Computed values

K3BO3 (P6_3/m, no. 176); LDA; volume: 21.8 Å³ per atom
Li6S2Se (I4/mmm, no. 139); PET-OMat-S (machine-learned potential); volume: 16.3 Å³ per atom